amorphous Ta54Hf25Zr21 oxide | r2SCAN+rVV10 (remark: a learned potential made the glass; this method failed its lab check; its conductivities tend to be low) | harmonic (Allen-Feldman) thermal conductivity at 600 K 0.902 W/m·K
amorphous ZnO-ZrO₂-Ga₂O₃ (29 mol% ZrO₂ and 3.6 mol% Ga₂O₃, balance ZnO) | r2SCAN+rVV10 (remark: a learned potential made the glass; this method failed its lab check; its conductivities tend to be low) | harmonic (Allen-Feldman) thermal conductivity at 600 K 1.02 W/m·K